First-principles data

When Zr2HfSiO8 (I-4, #82) is calculated with r²SCAN (remark: doubtful: two programs disagree under PBEsol), the mean nearest-neighbour (NN) distance of hafnium for a coordination number of 4 is 2.008 angstrom.